## reaction SiH2I2* → SiHI2* + H* on Si-terminated IrSi(011) (axes b < a < c) precovered with 2.5 CH2CHCH2 per nm², cell cross-section 1.57 nm^2
harmonic transition-state theory on optB88-vdW//rev-vdW-DF2 results
remark: the same calculation in rev-vdW-DF2 missed its lab check on clean surfaces' barriers; it may split as it lands
log₁₀ of the forward rate constant k<sub>f</sub> (s⁻¹) at 200 °C: 9.3
log₁₀ of the forward rate constant k<sub>f</sub> (s⁻¹) at 300 °C: 9.8
log₁₀ of the forward rate constant k<sub>f</sub> (s⁻¹) at 400 °C: 10.1

## adsorbed-state conversion of Hf(NH<sub>3</sub>)F<sub>4</sub> into Hf(NH<sub>2</sub>)(HF)F<sub>3</sub> on (100)-oriented HfN with hafnium/nitrogen surface termination
harmonic transition-state theory on r2SCAN+rVV10//rev-vdW-DF2 results
remark: the same calculation in rev-vdW-DF2 missed its lab check on barriers
log₁₀ of the forward rate constant k<sub>f</sub> (s⁻¹) at 200 °C: -3.9
log₁₀ of the forward rate constant k<sub>f</sub> (s⁻¹) at 300 °C: -1.1
log₁₀ of the forward rate constant k<sub>f</sub> (s⁻¹) at 400 °C: 1.0
lg(k<sub>rev</sub>/s⁻¹) at 300 °C: 11.9

## reaction dmap* → CH3N(CH3)CH2C(CH3)O* + H* on Al/Ni-terminated NiAl(110) precovered with 6.4 O per nm², 0.94 nm² cell, dmap: 1-dimethylamino-2-propoxide
harmonic transition-state theory on r2SCAN+rVV10//rev-vdW-DF2 results
remark: the same calculation in rev-vdW-DF2 missed its lab check on clean surfaces' barriers; the barrier may be too high, as the path starts above the reactants' lowest state; the surface itself rearranges; the search may have missed a lower arrangement of the layer
log₁₀ of the forward rate constant k<sub>f</sub> (s⁻¹) at 200 °C: -1.0
log₁₀ of the forward rate constant k<sub>f</sub> (s⁻¹) at 300 °C: 1.7
log₁₀ of the forward rate constant k<sub>f</sub> (s⁻¹) at 400 °C: 3.6

## MoF* → Mo* + F* on Si-terminated Mo<sub>3</sub>Si(110) with 14.8 Si/nm² preadsorbed, cell cross-section 1.35 nm^2
harmonic transition-state theory on optB88-vdW//rev-vdW-DF2 results
remark: the same calculation in rev-vdW-DF2 missed its lab check on clean surfaces' barriers; the surface itself rearranges; the layer has a lower arrangement that the search missed; the barrier may be too high, as the path starts above the reactants' lowest state; the saddle has no imaginary mode on a rigid slab; a lower path, on which other bonds change too, may exist
log₁₀ of the forward rate constant k<sub>f</sub> (s⁻¹) at 200 °C: 4.0
log₁₀ of the forward rate constant k<sub>f</sub> (s⁻¹) at 300 °C: 5.5
log₁₀ of the forward rate constant k<sub>f</sub> (s⁻¹) at 400 °C: 6.5

## reaction CH3OH* → CH3* + OH* on Ru(10-15) precovered with 2.4 Me-amd per nm², 1.69 nm² cell, Me-amd: N,N'-dimethylacetamidinate
harmonic transition-state theory on r2SCAN+rVV10//rev-vdW-DF2 results
remark: the same calculation in rev-vdW-DF2 missed its lab check on clean surfaces' barriers
log₁₀ of the forward rate constant k<sub>f</sub> (s⁻¹) at 200 °C: -0.2
log₁₀ of the forward rate constant k<sub>f</sub> (s⁻¹) at 300 °C: 2.2
log₁₀ of the forward rate constant k<sub>f</sub> (s⁻¹) at 400 °C: 3.9
log10 k<sub>b</sub> (s⁻¹ per site, unit coverages) at 300 °C: -7.7
log₁₀ of the reaction probability per gas-surface collision at 300 °C, without blocking by the layer: -7.5

## reaction MoCp2Cl2* + BH2* → MoCp2Cl* + BH2Cl* on Mo(110)
harmonic transition-state theory on r2SCAN+rVV10//rev-vdW-DF2 results
remark: the same calculation in rev-vdW-DF2 missed its lab check on barriers; further bonds break past the saddle
base-10 logarithm of the per-site forward rate constant in s⁻¹ at 200 °C and unit coverages: 0.5
base-10 logarithm of the per-site forward rate constant in s⁻¹ at 300 °C and unit coverages: 2.6
base-10 logarithm of the per-site forward rate constant in s⁻¹ at 400 °C and unit coverages: 4.0

## reaction CoCp(CO)2* + H* → Co(CO)2* + CpH* on Si-terminated CoSi2(111) precovered with 8.1 H per nm², cell cross-section 1.49 nm^2
harmonic transition-state theory on r2SCAN+rVV10//rev-vdW-DF2 results
remark: the same calculation in rev-vdW-DF2 missed its lab check on clean surfaces' barriers; the layer has a lower arrangement that the search missed; the saddle has no imaginary mode on a rigid slab; a lower path, on which other bonds change too, may exist; the barrier may be too low, as DFT didn't follow the whole path; a lower path may have been missed; DFT didn't follow the whole path; may be too fast, as any rise to the separated fragments isn't counted
base-10 logarithm of the per-site forward rate constant in s⁻¹ at 200 °C and unit coverages: -15.5
base-10 logarithm of the per-site forward rate constant in s⁻¹ at 300 °C and unit coverages: -10.6
base-10 logarithm of the per-site forward rate constant in s⁻¹ at 400 °C and unit coverages: -7.2

## cleavage of SiHCl<sub>3</sub>* into SiHCl<sub>2</sub>* and Cl* on the (100) face of Co/Si-terminated CoSi predosed with 3.2 Me-amd per square nanometre, 1.56 nm² cell, Me-amd: N,N'-dimethylacetamidinate
harmonic transition-state theory on rev-vdW-DF2 results
remark: this method missed its lab check on clean surfaces' barriers; the layer has a lower arrangement that the search missed; the barrier may be too low, as DFT didn't follow the whole path
log₁₀ of the forward rate constant k<sub>f</sub> (s⁻¹) at 200 °C: 7.6
log₁₀ of the forward rate constant k<sub>f</sub> (s⁻¹) at 300 °C: 8.6
log₁₀ of the forward rate constant k<sub>f</sub> (s⁻¹) at 400 °C: 9.3
log₁₀ of the reaction probability per gas-surface collision at 300 °C, without blocking by the layer: -2.9